First-principles data

- Ag1 C2 Y4 [#63]: r2SCAN Bader partial charge averaged over Y sites 1.60 e, Bader partial charge averaged over Ag sites -1.77 e, Bader partial charge averaged over C sites -2.31 e
- K1 La1 Se4 Si1 [#4]: r2SCAN+rVV10 Bader partial charge averaged over K sites 0.84 e, Bader partial charge averaged over La sites 1.87 e, Bader partial charge averaged over Si sites 2.26 e, Bader partial charge averaged over Se sites -1.24 e
- B5 Cd1 K3 O10 [#14]: r2SCAN Bader partial charge averaged over K sites 0.87 e, Bader partial charge averaged over Cd sites 1.34 e, Bader partial charge averaged over B sites 2.41 e, Bader partial charge averaged over O sites -1.60 e
- EuNiIn2 [Cmcm]: r2SCAN Bader partial charge averaged over Eu sites 1.23 e, Bader partial charge averaged over Ni sites -0.75 e, Bader partial charge averaged over In sites -0.24 e
- Ba2 Pd1 Rh1 Zn6 [#225]: r2SCAN Bader partial charge averaged over Ba sites 1.27 e, Bader partial charge averaged over Rh sites -1.11 e, Bader partial charge averaged over Pd sites -1.08 e, Bader partial charge averaged over Zn sites -0.06 e
- C₅H₂BrI₂N [#62]: r2SCAN+rVV10 Bader partial charge averaged over C sites 0.14 e, Bader partial charge averaged over H sites 0.09 e, Bader partial charge averaged over N sites -1.30 e, Bader partial charge averaged over I sites 0.21 e, Bader partial charge averaged over Br sites -0.02 e
- HfCuB [Cmcm]: r2SCAN Bader partial charge averaged over Hf sites 1.63 e, Bader partial charge averaged over Cu sites -0.49 e, Bader partial charge averaged over B sites -1.14 e
- Au1 Zn2 [#63]: r2SCAN Bader partial charge averaged over Au sites -0.79 e, Bader partial charge averaged over Zn sites 0.39 e